Computed values

## α-cristobalite SiO2(101) with 4.9 Q³ silanols/nm², C atom (in a molecule with no bond to the surface; bonded to 3 H and C; one of 3 alike) of intact adsorbed PEt3, coverage = 0.61/nm2
PBEsol ΔSCF on r2SCAN+rVV10 geometries results
remark: not checked against measurements
core-level C 1s binding-energy shift (relative to C bonded to 3 H and C in gaseous PEt3): -0.21 eV